Calculated properties

Compound; Space group; Case; Functional; Remark; Result
monoclinic HfO2; P2_1/c, #14; B_{i}, net spin 0 μB at charge +3 and 1 μB at charge +2, in a metastable form at charge +3; DD-r2SCAN; "one charge is never the lowest (negative U); the host also self-traps holes; such values missed their lab check"; vertical emission energy if radiative (hole capture at charge +2) 2.37 eV
baddeleyite (ZrO2); -; Ru_{Zr}, net spin 3 μB at charge +1 and 2 μB at charge 0; DD-r2SCAN; "the host also self-traps holes; such values missed their lab check"; "vertical emission energy if radiative (hole capture at charge 0) 1.45 eV; vertical photoionization energy (hole release from charge +1) 3.15 eV"
zinc-blende SiC; -; Va_{Si}, net spin 1 μB at charge +1 and 0 μB at charge 0; HSE06; "the same atoms are lower as another defect; may be a broken-symmetry spin state; the spin is unsure; such energies were too low in their lab check"; "vertical emission energy if radiative (electron capture at charge +1) 1.90 eV; vertical photoionization energy (hole release from charge +1) 0.33 eV"
gallium nitride GaN; -; Si_{N}, net spin 1 μB at charge +4 and 0 μB at charge +3, in a metastable form at charge +4; DD-r2SCAN; "it has rearranged away from the named sites; one charge is never the lowest (negative U); the same atoms are lower as another defect; an unsure charge correction; such values missed their lab check"; "vertical emission energy if radiative (electron capture at charge +4) 2.09 eV; vertical photoionization energy (electron release from charge +3) 3.44 eV; vertical emission energy if radiative (hole capture at charge +3) 0.25 eV; vertical photoionization energy (hole release from charge +4) 1.60 eV"
alpha-Al2O3; -; Ru_{i}, net spin 0 μB at charge +2 and 1 μB at charge +1; DD-r2SCAN; such values missed their lab check; "vertical emission energy if radiative (electron capture at charge +2) 1.91 eV; vertical photoionization energy (electron release from charge +1) 5.55 eV; vertical emission energy if radiative (hole capture at charge +1) 4.60 eV; vertical photoionization energy (hole release from charge +2) 8.24 eV"
β-Si3N4; -; Pd_{Si}, net spin 1 μB at charge +1 and 2 μB at charge 0; r2SCAN; "the spin is unsure; such energies were too low in their lab check"; "vertical emission energy if radiative (electron capture at charge +1) 4.37 eV; vertical photoionization energy (hole release from charge +1) 0.62 eV"
diamond cubic Si; Fd-3m; S on Si's site next to interstitial C, net spin 1 μB at charge +1 and 0 μB at charge 0; DD-r2SCAN; "the same atoms are lower as another defect; such values missed their lab check"; "vertical emission energy if radiative (electron capture at charge +1) 0.86 eV; vertical photoionization energy (electron release from charge 0) 1.08 eV; vertical emission energy if radiative (hole capture at charge 0) 0.07 eV; vertical photoionization energy (hole release from charge +1) 0.28 eV"